DFT results

a-InGaZnO4 obtained at a quenching rate of 3 K ps⁻¹, O atom (bonded to 2 Ga and 1 Zn at 1.84 to 2.05 Å), defect-free, melt-quenched sample 4
functional: LAK on r²SCAN geometries
remark: such values missed their lab check; a learned potential made the glass
¹⁷O quadrupole coupling C_Q (eQV_zz/h): 4.73 MHz